Calculated properties

With HSE06 hybrid DFT, we obtain for Nb8Pb in I4/mmm a density of states within about 0.2 eV of the Fermi level of 0.855 states/eV per atom.

With HSEsol+SOC, we obtain for rhombohedral ordered Mo1.5W1.5Si in #155 (-1% (0001) biaxial strain) (remark: doubtful) a density of states within about 0.2 eV of the Fermi level of 0.317 states/eV per atom.

Calculations on tetragonal MnFe8Co3Ni4 in #99 with PBEsol+DMFT yield a largest lasting moment of a d shell in the paramagnet of 2.088 μB and a largest instantaneous moment of a d shell of 2.517 μB.

With PBEsol+SOC, we obtain for rhombohedral Nb2Co3Ir in #166 a density of states within about 0.2 eV of the Fermi level of 1.554 states/eV per atom.

With optB88-vdW, we obtain for hexagonal Ti5W in #191 a density of states within about 0.2 eV of the Fermi level of 1.147 states/eV per atom.

Calculations on orthorhombic Ti3SnN in #63 with MACE-MPA-0 (machine-learned potential) yield a formation energy of -1.01 eV per atom.

With r2SCAN meta-GGA, we obtain for Zn4S2SeTe in P3m1 a volume of 22.5 Å³ per atom.

Calculations on As4SO7 in P-1 (at 1.5 GPa) with rev-vdW-DF2 yield a mean electron effective mass of 1.55 electron masses.

Calculations on rhombohedral Rh3Tl4 in #166 with DFT (PBEsol) yield a density of states within about 0.2 eV of the Fermi level of 0.700 states/eV per atom.

With DFT (PBEsol), we obtain for AgCuIn2S4 in I-42m (+2.25% shear strain between [001] and [110]) an energy relative to the unstrained cell of 1.029 meV/atom and a shear stress of 0.657 GPa.

Calculations on MnS6F2 in C2/m with r²SCAN+rVV10 yield a lattice constant a of 8.937 Å, a lattice constant b of 10.46 Å, a lattice constant c of 3.545 Å, a density of 2.858 g/cm³, a mean distance to the nearest neighbour of 2.088 Å and a β of the conventional cell of 90.33 °.

With rev-vdW-DF2, we obtain for orthorhombic PH3 in #40 (remark: doubtful) a volume of 13.9 Å³ per atom.